* amorphous InGaZnO4 with 6.9 OH per nm², surface In atom (bonded to 5 O; 1.4 Å below the surface's top heavy atom): HSE06 ΔSCF on r2SCAN+rVV10 geometries (remark: its lab check passed, but had no case like this; one small patch, and a learned potential made the glass; the surface is metastable, as it has a lower form) ΔBE(In 3d5/2) vs. the substrate peak 0.73 eV
* wurtzite AlN doped with 16.7% Y on the cation sites, with the dopants aligned in continuous columns along the c axis, stress-free, Al40Y8N48 cell: HSE stiffened longitudinal acoustic velocity along c 9.66 km s⁻¹
* clean Mo(110), reaction [C6H17N2Si]* + Mo(NtBu)2(NMe2)2 → NMe2* + [C6H17N2Si]Mo(NtBu)2(NMe2)* (Mo(NtBu)2(NMe2)2 = bis(tert-butylimido)bis(dimethylamido)molybdenum) at a full inhibitor layer of bis(dimethylamino)dimethylsilane (bound by SiMe2(NMe2)2 → SiC6H17N2* + ½ H2; 2.0 per nm²), 1.54 nm² cell, gas at 10 Pa: transition-state theory on r2SCAN+rVV10 (remark: not checked against measurements; a higher saddle may lie on the way; from a constrained structure, not a true saddle; with estimated vibrations) log10(net TOF / s⁻¹) at 150 °C, without competing reactions -35.6, log10(net TOF / s⁻¹) at 250 °C, without competing reactions -30.0, log10(net TOF / s⁻¹) at 350 °C, without competing reactions -26.4
* gas-phase dissociative ionization e⁻ + MoO2(NMe2) → MoO(NMe2)⁺ + O + 2 e⁻: r2SCAN-D4//ωB97X-D3(BJ) (remark: not checked against measurements) 0 K thermochemical limit for the reaction 14.09 eV
* amorphous oxide of In and Ga in the atomic ratio 1:2, Ga atom (neighbours O at 1.86, 1.87, 1.88 and 1.89 Å; nearest metal Ga at 2.91 Å; 2.47 Å from the defect) at interstitial H (charge +1; as a hydroxyl; nearest metals Ga at 2.5 Å, In at 2.6 Å, In at 2.6 Å, In at 2.9 Å and In at 2.9 Å): HSE06 on r2SCAN geometries (remark: such values missed their lab check; a learned potential made the glass; includes a lasting rearrangement of the glass) quadrupole interaction constant C_Q of the ⁷¹Ga nucleus -7.1 MHz, quadrupolar asymmetry 0.56
* 180° ferroelectric domain wall parallel to (010) in the polar orthorhombic (Pca2_1) phase of HfO₂, with the tetragonal pattern kept and the polar layers in register, at +2% biaxial strain across the polar axis: r2SCAN+rVV10 average hafnium bond length within a domain 2.163 Å, l_av(Hf), domain wall 2.141 Å, mean bond length l_av of Hf at the top of the barrier to domain-wall motion 2.207 Å
* pyridine adsorbed on bare RuO2(110), coverage 0.85 per nm², intact: r2SCAN+rVV10 (remark: the slab's magnetism is unchecked; the slab's magnetism is probably much exaggerated) q_ads (Bader, net) 0.18 e, adsorbate-induced work function change -1.28 eV, adsorbate magnetic moment, Hirshfeld spin analysis, magnitude 0.01 Bohr magnetons
* wurtzite AlN co-doped with Zn (16.7% of cation sites) and Zr (16.7% of cation sites), (0001) film at +3% biaxial strain, one quasi-random Al32Zn8Zr8N48 cell, single domain: DFT-LDA (remark: not checked against measurements) piezoelectric stress coefficient e33 3.20 C/m², piezoelectric stress coefficient e31 -0.57 C/m², piezoelectric stress coefficient e15 -0.16 C/m², e31,f piezoelectric coefficient of a substrate-clamped film -2.59 C/m²
* gaseous AlMe3(NCMe), name: (acetonitrile)trimethylaluminium: CCSD(T)//ωB97X-D3(BJ) (remark: not checked against measurements) vertical ionization potential 8.81 eV, AIE 7.75 eV, AEA 0.46 eV, vertical electron detachment energy of the anion 1.77 eV
* ZrO₂ (amorphous), reaction Zr-O + NH3 → Zr-NH2 + H-O of one molecule with one Zr-O bond, at one 2.05 Å bond picked as typical, with the attacked Zr bonded to 7 O, and the leaving O to 3 Zr at angles of 98° and 140° to the bond: rev-vdW-DF2 on r2SCAN+rVV10 geometries (remark: barely checked against measurements; a learned potential made the glass; other bonds change too; probably about 0.2 eV too low, to judge by coupled cluster on molecules; the search is unsure in glasses with a metal; the attacked bond doesn't fully break; includes a lasting rearrangement of the glass) transition-state energy relative to the gas-phase molecule and pristine glass 2.56 eV
* NiSi (space group Pnma), interstitial Ru: RPBE on r2SCAN geometries (remark: not checked against measurements; it pushes an atom of Ni off its site) impurity formation energy of Ru with μ_Ru = E_bulk(Ru) 0.48 eV
* amorphous oxide of In and Zn in the atomic ratio 1:3, O atom (bonded to 1 In and 3 Zn at 1.97 to 2.24 Å), defect-free, quenched sample 4: r²SCAN (remark: such values missed their lab check; a learned potential made the glass) ¹⁷O quadrupole coupling C_Q (eQV_zz/h) 2.42 MHz, quadrupolar asymmetry 0.29
* a shorted capacitor of polar (Pca21) Hf0.5Zr0.5O2 (001) between Ti-ended TiN(111) electrodes, 8 cation planes thick, ordered alloy, rock-salt TiN strained to fit the film, abrupt single-domain model, polarization counted from cubic fluorite, with Ti in place of all the outermost cations at its top interface, polarized toward the top interface: LDA on r2SCAN+rVV10 geometries (remark: the same calculation in HSE06 missed its lab check; sensitive to spin; the film became distorted at an interface) electron Schottky barrier height with polarization pointing away from the interface 0.73 eV, n-type Schottky barrier with polarisation pointing towards the interface 0.58 eV, hole barrier height for polarization directed away from the interface 3.26 eV, p-type SBH (polarization into the interface) 3.41 eV
* gaseous MoHCl3, name: trichlorohydridomolybdenum: ωB97M-V//ωB97X-D3(BJ) energy change of the cation on relaxation from the neutral geometry -0.23 eV, energy change of the anion on relaxation from the neutral geometry -0.74 eV
* C₂H₄* → CH₂CH* + H* on Pt(111): r2SCAN+rVV10//rev-vdW-DF2 (remark: not checked against measurements) ΔE_rxn (species adsorbed separately) -0.07 eV
* aqueous cleavage of the Hf-O bond of Hf(OH)3-OAl(OH)2(H2O) (a cluster model of doped or mixed HfO2) by H2O2 (keeping its O-O bond), 3 further explicit waters, etchant at 1 mol/L, a path on which the metal first binds the new group: r2SCAN-D4/SMD//B3LYP-D4 (remark: this method missed its lab check; the change with temperature is unreliable; the metal has fewer neighbors than in many solids, so may react far more easily than its film; the metal may hold too few waters; ωB97M-V's barriers on metals are below measured ones; forms with a further bridge, which can be much lower, were left out) per-bond log10 TST rate (rate in s⁻¹) for 1 M etchant at T = 80 °C 6.1